- MnPd5In2 [Fmmm]: DFT-r2SCAN 3d-projected electron count per Mn site in the occupied bands 5.4, centroid of the occupied Mn 3d PDOS (EF = 0) -3.49 eV, 4d-projected electron count per Pd site in the occupied bands 9.4, centroid of the occupied Pd 4d PDOS (EF = 0) -3.00 eV, 5s-projected electron count per In site in the occupied bands 1.1, centroid of the occupied In 5s PDOS (EF = 0) -6.60 eV
- tetragonal Fe1 Pd6 Sn1 [P4/mmm]: DFT-r2SCAN electronic density of states N(EF) with SO coupling 0.55 per eV per atom
- NiCo(PO4)2 [P21/m]: r2SCAN+U formation energy from the elements -1.84 eV/atom
- monoclinic Bi2 Mn1 Na3 S6 [C2/m]: DFT-r2SCAN magnetization 0.17 T
- alpha-quartz-type FePO4 [P3121]: r2SCAN+U mean Fe spin magnetic moment including the spin polarization it induces 5 Bohr magnetons
- monoclinic Br1 F2 Sn1 Tl1 [P21/m]: r2SCAN+rVV10 energy above the convex hull 33 meV per atom, cohesive energy 3.63 eV/atom, D_calc 6.10 g/cc, SOC-corrected formation energy -1.775 eV/atom
- monoclinic Cu1 In1 Se3 Zr1 [P21/m]: DFT-r2SCAN electric field gradient Vzz at Cu 2.14 ×10²¹ V/m², asymmetry parameter of the electric field gradient at Cu 0.10, unsigned quadrupole coupling constant (QCC) of Cu 11.4 MHz, highest Cu NQR frequency 5.70 MHz, electric field gradient Vzz at In 1.92 ×10²¹ V/m², asymmetry parameter of the electric field gradient at In 0.42
- monoclinic Br3 Nb1 Se1 [P2/c]: r2SCAN+rVV10 elastic tensor component C11 30.1 GPa, elastic tensor component C12 5.5 GPa, elastic tensor component C13 7.7 GPa, elastic tensor component C22 32.2 GPa, elastic tensor component C23 7.0 GPa, elastic tensor component C33 62.9 GPa
- orthorhombic Ga4 Ir1 Y1 [Pmma]: DFT-r2SCAN colour parameter L* 80, CIE 1976 a* coordinate 1, CIE 1976 b* coordinate -1, metric chroma C*ab 1
- rhombohedral vanadium diselenide (VSe2) [R-3m]: r2SCAN+rVV10 D_calc 5.51 g/cc
- monoclinic Bi6 Ce2 Sr3 Th1 [C2/m]: r2SCAN+rVV10 formation energy from the elements -1.01 eV/atom
- Magnéli phase W10O29: r2SCAN+U spin polarization P of the electric current 9 %
- FeCu [Cmme]: DFT-r2SCAN product of resistivity and electron mean free path along the least favourable axis 33.0 ×10⁻¹⁶ Ω m²
- double perovskite NaLa2OsO6: DFT-r2SCAN B0 116 GPa
- BaAu2GaAl [P4/nmm]: DFT-r2SCAN average Bader charge of Ba 1.30 e, average Bader charge of Au -1.54 e, average Bader charge of Ga 0.25 e, average Bader charge of Al 1.53 e
- monoclinic Cd2 Cu1 In1 Se4 [Cm]: r2SCAN+rVV10 elastic tensor component C11 86.6 GPa, elastic tensor component C12 40.6 GPa, elastic tensor component C13 46.3 GPa, elastic tensor component C22 81.2 GPa, elastic tensor component C23 44.7 GPa, elastic tensor component C33 75.0 GPa